formula; case; method; remark; result
dissociation step *CH2CH(CH)O → *CH2CHO + *CH on the (111) facet of Pt; -; rev-vdW-DF2; this method missed its lab check; activation barrier relative to the adsorbed reactant 0.52 eV
dissociation step *Co(CH2CHCH2)(CO)3 → *Co(CO)3 + *CH2CHCH2 on the (0001) facet of Co; -; rev-vdW-DF2; "this method missed its lab check; a ligand is bound by another atom than usual; it probably has a faster way to split"; activation barrier relative to the adsorbed reactant 0.27 eV
the reaction SiH3N(CH3)2* → N(CH3)2* + SiH3* on Si-terminated TaSi2(10-12) precovered with 7.9 CH3O per nm²; 1.53 nm² cell; r2SCAN+rVV10//rev-vdW-DF2; "the same calculation in rev-vdW-DF2 missed its lab check on clean surfaces' barriers; the surface itself rearranges; the layer rearranges into a lower form than its reference; an adsorbed state may be short-lived; it may split as it lands; the layer has a lower arrangement that the search missed; counts from the reactant's rearranged layer; the top may be too high, as its layer is in a higher form than the reactant's; the search may have missed a lower arrangement of the layer; may include a further rebuilding of the surface; only an estimate, as no saddle converged"; activation barrier relative to the adsorbed reactant 1.08 eV
reaction MoH2(EtCp)2* → MoH2(cyclo[C(CHCH3)CHCHCHCH])(EtCp)* + H* on Mo(110) precovered with 9.1 H per nm²; cell cross-section 1.75 nm^2; RPBE//rev-vdW-DF2; an adsorbate's ring lies on the surface, and has nearly left its metal; activation barrier relative to the adsorbed reactant 0.92 eV
the reaction CH3CH(CH3)OH* → CH3C(CH3)OH* + H* on Ir(111) precovered with 3.1 acac per nm²; 1.61 nm² cell, acac: acetylacetonate; r2SCAN+rVV10//rev-vdW-DF2; "the same calculation in rev-vdW-DF2 missed its lab check on clean surfaces' barriers; the layer has a lower arrangement that the search missed; the layer rearranges into a higher form than its reference, and a lower one may exist; the search may have missed a lower arrangement of the layer; a lower path, on which other bonds change too, may exist; the barrier may be too low, as DFT didn't follow the whole path"; "activation barrier relative to the adsorbed reactant 2.00 eV; transition-state energy referenced to the vapor-phase reactant 1.20 eV"
the reaction Hf(cyclo[CCHCHCHCH])(NH)* → Hf(NH)* + cyclo[CCHCHCHCH]* on Hf/N-terminated HfN(100); -; rev-vdW-DF2; "this method missed its lab check; a much lower path may exist; DFT didn't follow the whole path; the saddle is mainly another motion than the bond's breaking"; activation barrier relative to the adsorbed reactant 2.18 eV
reaction Ni(dmap)2* → Ni(CH3N(CH3)CH2C(CH3)O)(dmap)* + H* on Al/Ni-terminated NiAl(110) precovered with 7.3 CH3 per nm²; 1.64 nm² cell, dmap: 1-dimethylamino-2-propoxide; r2SCAN+rVV10//rev-vdW-DF2; the same calculation in rev-vdW-DF2 missed its lab check on clean surfaces' barriers; "activation barrier relative to the adsorbed reactant 1.23 eV; transition-state energy referenced to the vapor-phase reactant 0.39 eV"
loss of one I atom from adsorbed CH3CH2I to the Rh(111) surface, leaving C2H5* and I*, at an iodine precoverage of 5.0 atoms per nm²; cell cross-section 1.01 nm^2; optB88-vdW//rev-vdW-DF2; the same calculation in rev-vdW-DF2 missed its lab check on clean surfaces' barriers; "activation barrier relative to the adsorbed reactant 0.70 eV; E_TS − E(separately adsorbed products) 1.04 eV; coverage-induced shift of the transition-state energy from its clean-surface value, both relative to the gas phase 1.00 eV"